Computed values

Formula & Symmetry & Case & Theory & Remark & Surface energy per unit area [J/m^2] \\
\hline
SnCuAg₂Se₄ (100) & I-42m, #121 & 11.4 Å film & DFT (LDA) & doubtful: it includes the strain energy of another functional's geometry & 0.67 \\
SnHfSe₂Te₂ (100) & C2/m, #12 & 12.4 Å film & WC & - & 0.08 \\
RbSnCl₃ (rubidium tin trichloride) & P2₁/m, #11 & (100) face, 10.9 Å film & DFT (r2SCAN) & - & 0.13 \\
Pt₂GeBi (010) & Pbcm, #57 & 3.6 Å film & DFT (r2SCAN) & doubtful: it includes the strain energy of another functional's geometry & 0.74 \\
ZnRh₃Nb₂ (110) & P4/mmm, #123 & 8.1 Å film & SevenNet-l3i5 (machine-learned potential) & - & 1.64 \\
marrite (PbAgAsS₃) & - & (001) face, 10.9 Å film & MACE-MPA-0 (machine-learned potential) & - & 0.22 \\
Co₃RhRu₃ (11-20) & R3m, #160 & 3.9 Å film & DFT-PBEsol & - & 2.97 \\
cementite-type Cr₃C (010) & - & 9.9 Å film & DFT-PBEsol & - & 3.77 \\
HgCd₂Te₃ (010) & Cmc2₁, #36 & 11.9 Å film & DFT (r2SCAN) & - & 0.19 \\
NbVO₄ (001) & I4₁/a, #88 & 12.6 Å film & DFT-PBEsol & doubtful: the cells may differ in a second way, such as a distortion that only some of them made, so their differences needn't come from the stated change & 0.45 \\
InGeTe₃ (010) & P2₁/m, #11 & 8.5 Å film & r2SCAN+D3(BJ)+SOC & doubtful: it includes the strain energy of another functional's geometry & 0.37 \\
Rb₂HOBr (010) & P2₁/m, #11 & 8.8 Å film & DFT-PBEsol & - & 0.22 \\
KTlCdSnTe4 & I222 & (010) surface, 4.2 Å film & DFT (r2SCAN) & - & 0.21 \\
AgPt₂Mg₄ (0001) & R-3m, #166 & 14.2 Å film & HSEsol & doubtful: it includes the strain energy of another functional's geometry & 1.00 \\
Ni2CuIn2 & P3m1 & (11-20) surface, 6.3 Å film & r2SCAN+rVV10 & - & 1.42 \\
CoW₂ (101) & I4/mcm, #140 & 11.1 Å film & DFT-PBEsol & - & 3.76 \\
half-Heusler lithium zinc arsenide (110) & F-43m, #216 & 16.6 Å film & PBEsol+U & doubtful: it includes the strain energy of another functional's geometry & 0.60 \\
AlGaZn₂Zr₂ (11-20) & P-6m2, #187 & 4.3 Å film & PET-MAD-S 1.6 (machine-learned potential) & - & 1.59 \\
Pd₆Ca₂Si (0001) & R-3m, #166 & 15.1 Å film & DFT-PBEsol & - & 1.39 \\
SnAg₄Au₄ (110) & I4/mmm, #139 & 6.3 Å film & PET-OMat-S (machine-learned potential) & - & 0.91 \\
Cu₅Ni (010) & Amm2, #38 & 5.0 Å film & vdW-DF2 & doubtful: it includes the strain energy of another functional's geometry & 1.12 \\
La2PdGa & P4/mmm & (110) surface, 5.1 Å film & DFT (r2SCAN) & - & 0.79 \\
SrTe & P63/mmc & (10-10) surface, 4.0 Å film & HISS+SOC & doubtful: it includes the strain energy of another functional's geometry & 0.42 \\
Ni₇Ta₆ (10-11) & R-3m, #166 & 4.1 Å film & hybrid DFT (HSE06) & doubtful: it includes the strain energy of another functional's geometry & 2.86 \\